Simulation summary

Formula  Space group  Case  Functional  Electronic density of states near the Fermi level (within about 0.2 eV) [states/eV per atom]  Energy relative to the unstrained structure [meV per atom]  Average in-plane stress (tensile positive) [GPa]
BaIrGe  P4/nmm  -3% biaxial strain in the (001) plane  DFT-PBEsol  0.752  18.28  -3.550